Calculated properties

We ran scalar-relativistic LDA on a pair of neutral Br and Kr atoms in vacuum (lowest electronic state found, relative to the separated-atom limit) (remark: not checked against measurements) and found that its two-body interaction energy at 2.2 Å separation is 1.393 eV, its two-body interaction energy at 2.4 Å separation is 0.333 eV, its two-body interaction energy at 2.6 Å separation is -0.108 eV, its two-body interaction energy at 2.8 Å separation is -0.248 eV and its two-body interaction energy at 3 Å separation is -0.256 eV.

When a pair of neutral Ne and Hg atoms in vacuum (lowest electronic state found, relative to the separated-atom limit) is calculated with scalar-relativistic CCSD(T) (remark: not checked against measurements), the two-body interaction energy at 1.2 Å separation is 44.51 eV, the two-body interaction energy at 1.3 Å separation is 29.11 eV, the two-body interaction energy at 1.4 Å separation is 19.20 eV, the two-body interaction energy at 1.5 Å separation is 12.81 eV, the two-body interaction energy at 1.6 Å separation is 8.641 eV and the two-body interaction energy at 1.8 Å separation is 4.073 eV.

We ran scalar-relativistic r2SCAN on a pair of neutral Kr and Mo atoms in vacuum (lowest electronic state found, relative to the separated-atom limit) (remark: not checked against measurements) and found that its two-body interaction energy at 1.3 Å separation is 58.37 eV, its two-body interaction energy at 1.4 Å separation is 39.60 eV, its two-body interaction energy at 1.5 Å separation is 26.97 eV, its two-body interaction energy at 1.6 Å separation is 18.49 eV, its two-body interaction energy at 1.8 Å separation is 8.883 eV and its two-body interaction energy at 2 Å separation is 4.589 eV.

When a pair of neutral Fe and Rh atoms in vacuum (lowest electronic state found, relative to the separated-atom limit) is calculated with scalar-relativistic MP2 (remark: not checked against measurements), the two-body interaction energy at 0.3 Å separation is 7582.6 eV, the two-body interaction energy at 0.35 Å separation is 5088.9 eV, the two-body interaction energy at 0.4 Å separation is 3537.3 eV, the two-body interaction energy at 0.45 Å separation is 2526.6 eV, the two-body interaction energy at 0.5 Å separation is 1855.2 eV and the two-body interaction energy at 0.6 Å separation is 1005.4 eV.

When an isolated pair of neutral Al and Pd atoms (lowest electronic state found, relative to the separate atoms) is calculated with scalar-relativistic CCSD(T) (remark: not checked against measurements), the two-body interaction energy at 1.8 Å separation is -1.067 eV and the two-body interaction energy at 2 Å separation is -2.493 eV.

We ran scalar-relativistic LDA on an isolated pair of neutral N and Os atoms (lowest electronic state found, relative to the separate atoms) (remark: not checked against measurements) and found that its two-body interaction energy at 0.2 Å separation is 8341.1 eV, its two-body interaction energy at 0.25 Å separation is 5111.2 eV, its two-body interaction energy at 0.3 Å separation is 3325.7 eV, its two-body interaction energy at 0.35 Å separation is 2226.6 eV, its two-body interaction energy at 0.4 Å separation is 1533.8 eV and its two-body interaction energy at 0.45 Å separation is 1088.0 eV.

When a pair of neutral Li and In atoms in vacuum (lowest electronic state found, relative to the separated-atom limit) is calculated with scalar-relativistic r2SCAN (remark: not checked against measurements), the two-body interaction energy at 2.4 Å separation is -0.679 eV.

We ran scalar-relativistic CCSD(T) on a pair of neutral V and In atoms in vacuum (lowest electronic state found, relative to the separated-atom limit) (remark: not checked against measurements) and found that its two-body interaction energy at 2.4 Å separation is -0.754 eV.